Compound	System	Theory	Remark	Result
amorphous HfO2 with 6.7 OH per 100 Å² of surface	reaction O-H* + Hf(NMe2)4 → O-Hf(NMe2)3* + HNMe2 (Hf(NMe2)4 = tetrakis(dimethylamido)hafnium) at a full inhibitor layer of hexanethiol (bound by HexSH + OH* → C6H13S* + H2O; 4.2 per nm²), less one molecule per cell,, 1.19 nm² cell, gas at 10 Pa	transition-state theory on r2SCAN+rVV10	not checked against measurements; from a constrained structure, not a true saddle; one patch of a glass that a learned potential made; the separated products may be too high; the top may be a constrained point on the way into the layer; with estimated vibrations	log₁₀ of the net reaction rate per surface site (s⁻¹) at 150 °C, side reactions ignored -15.3; log₁₀ of the net reaction rate per surface site (s⁻¹) at 250 °C, side reactions ignored -13.5; log₁₀ of the net reaction rate per surface site (s⁻¹) at 350 °C, side reactions ignored -12.2
pristine W(110)	reaction [C6H5FN]* + HfCl4 → Cl* + [C6H5FN]HfCl3* at a full inhibitor layer of FC6H4NH2 (bound by FC6H4NH2 → C6H5NF* + ½ H2; 2.7 per nm²), 1.48 nm² cell, gas at 10 Pa	transition-state theory on optB88-vdW//r2SCAN+rVV10	not checked against measurements; an unconfirmed saddle; other bonds change too; the product can fall back, so it assumes a further step that takes 1 s; the true top may be higher; with estimated vibrations	log₁₀ of the net reaction rate per surface site (s⁻¹) at 150 °C, side reactions ignored 4.2; log₁₀ of the net reaction rate per surface site (s⁻¹) at 250 °C, side reactions ignored 4.1
bare (100) face of TiN	reaction [C4H9S]* + LaCp3 → C5H5* + [C4H9S]La(C5H5)2 (LaCp3 = tris(cyclopentadienyl)lanthanum) at a full inhibitor layer of butanethiol (bound by BuSH → C4H9S* + ½ H2; 5.6 per nm²), 1.78 nm² cell, gas at 10 Pa	transition-state theory on r2SCAN+rVV10	not checked against measurements; an inhibitor lifts off the surface, over an unknown barrier; from a constrained structure, not a true saddle; the final products' energy is unknown; the reference layer relaxed to a lower form; with estimated vibrations	log₁₀ of the net reaction rate per surface site (s⁻¹) at 150 °C, side reactions ignored -47.3; log₁₀ of the net reaction rate per surface site (s⁻¹) at 250 °C, side reactions ignored -38.5; log₁₀ of the net reaction rate per surface site (s⁻¹) at 350 °C, side reactions ignored -32.5
methylated amorphous SiO2 (a model of SiOCH), with 2.8 Si-CH3 and 1.4 OH per nm²	reaction Si(NCO)4 → SiC4N4O4(CH3)* (in which the surface's Si-C bond parts, with what it took from the surface in brackets), 1.45 nm² cell, gas at 10 Pa	transition-state theory on r2SCAN+rVV10	this method missed its lab check on sticking probabilities; one patch of a glass that a learned potential made; the slab may have a lower form; with estimated vibrations	log₁₀ of the net reaction rate per surface site (s⁻¹) at 150 °C, side reactions ignored -25.0; log₁₀ of the net reaction rate per surface site (s⁻¹) at 250 °C, side reactions ignored -20.7; log₁₀ of the net reaction rate per surface site (s⁻¹) at 350 °C, side reactions ignored -17.8; log₁₀ of the net reaction rate per surface site (s⁻¹) at 450 °C, side reactions ignored -15.7
pristine Ru(0001)	reaction Hf(NMe2)4 → Hf(NMe2)3* + NMe2* (Hf(NMe2)4 = tetrakis(dimethylamido)hafnium) at a full inhibitor layer of p-toluidine (bound by toluidine → C7H8N* + ½ H2; 1.9 per nm²), 1.57 nm² cell, gas at 10 Pa	transition-state theory on optB88-vdW//r2SCAN+rVV10	not checked against measurements; from a constrained structure, not a true saddle; the inhibitors move aside, over an unknown barrier; the product can fall back, so it assumes a further step that takes 1 s; with estimated vibrations	log₁₀ of the net reaction rate per surface site (s⁻¹) at 150 °C, side reactions ignored -15.0; log₁₀ of the net reaction rate per surface site (s⁻¹) at 250 °C, side reactions ignored -16.0; log₁₀ of the net reaction rate per surface site (s⁻¹) at 350 °C, side reactions ignored -16.6
bare Cu(111)	reaction [C4H9S]* + Ru(tmm)(CO)3 → [C4H9S]Ru(tmm)(CO)2* + CO (Ru(tmm)(CO)3 = tricarbonyl(trimethylenemethane)ruthenium) at a full inhibitor layer of diethyl sulfide (bound by Et2S → C4H9S* + ½ H2; 2.7 per nm²), 1.48 nm² cell, gas at 10 Pa	transition-state theory on r2SCAN+rVV10	not checked against measurements; an unconfirmed saddle; the separated products may be too high; with estimated vibrations	log₁₀ of the net reaction rate per surface site (s⁻¹) at 150 °C, side reactions ignored -15.8; log₁₀ of the net reaction rate per surface site (s⁻¹) at 250 °C, side reactions ignored -13.0; log₁₀ of the net reaction rate per surface site (s⁻¹) at 350 °C, side reactions ignored -11.1